When a neutral H interstitial in SrGa6 (P4/mmm) (28-atom cell) is calculated with DFT (r2SCAN), the largest shift of a host atom is 0.031 Å.